Simulation summary

gaseous Fe(CO)4(PF3)⁻, doublet, anion of: tetracarbonyl(trifluorophosphine)iron by ωB97X-D3(BJ) (remark: the ion is at best metastable) => largest C–Fe–P bond angle 120 degrees